Calculated properties

Bi3Ba7O2(103) slab (#139), terminated by half a plane of Bi over Ba | r2SCAN+rVV10 | E_vac − EF 2.2 eV
Ca2SrBa3Te6(100) slab (#12), terminated by Te over BaCaTe | r2SCAN+rVV10 | Δz of surface Te (positive away from the slab center) 0.00 angstrom